DFT results

Formula & Space group & Theory & E(VB) − E(VB−1) [eV] \\
\hline
Cs2 H6 K3 Rb1 & C2/m, #12 & r2SCAN+rVV10 & 0.07 \\
Ce1 Cs4 O4 & C2/m, #12 & r2SCAN+rVV10 & 0.15 \\
C$_{9}$H$_{15}$ClN$_{2}$O$_{3}$ & P2$_{1}$, #4 & r2SCAN+rVV10 & 0.26 \\
C4 F2 K1 O2 & P2/c, #13 & r2SCAN meta-GGA & 0.00 \\
C$_{11}$H$_{10}$BF$_{2}$IN$_{2}$ & P$\bar{1}$, #2 & r2SCAN+rVV10 & 0.01 \\
FrK5F6 & C2/m & r2SCAN meta-GGA & 0.00 \\
Be4H7F & Pmn21 & r2SCAN meta-GGA & 0.00 \\
F6 K1 Na1 Pd1 & P312, #149 & r2SCAN meta-GGA & 0.01 \\
Ba2 Bi1 S5 Sb1 & Cmc2$_{1}$, #36 & r2SCAN+rVV10 & 0.84 \\
Ag1 Br2 Cs1 & Cmcm, #63 & r2SCAN+rVV10 & 0.00 \\
C17H14ClNO2 & P-1 & r2SCAN+rVV10 & 0.01 \\
Na2HPO4·H2O & P-1 & r2SCAN meta-GGA & 0.00 \\
C12H10Cl2N2Zn & P-1 & r2SCAN+rVV10 & 0.37 \\
Ba7 O21 Ta4 Ti2 & R$\bar{3}$m, #166 & r2SCAN meta-GGA & 0.04 \\
Ga1 Li1 O4 Pd1 & Imma, #74 & r2SCAN meta-GGA & 0.06 \\
Li1 Np1 O5 Pb1 & C2/c, #15 & r2SCAN meta-GGA & 0.10 \\
Ag2 Cl4 K1 Li1 & I222, #23 & r2SCAN+rVV10 & 1.47 \\
DyMoO4Cl & C2/m & r2SCAN meta-GGA & 0.24 \\
K1 S2 Sc1 & P6$_{3}$/mmc, #194 & r2SCAN meta-GGA & 0.00 \\
NbCoSn & F-43m & r2SCAN meta-GGA & 0.00 \\
As3 Mg4 Na1 & R$\bar{3}$m, #166 & r2SCAN meta-GGA & 0.00 \\
F6 La1 Na1 Sr1 & P3, #143 & r2SCAN meta-GGA & 0.00 \\
K1 Sb2 & C2/m, #12 & r2SCAN+rVV10 & 0.37 \\
Nb3TeI7 & P63mc & r2SCAN+rVV10 & 0.00 \\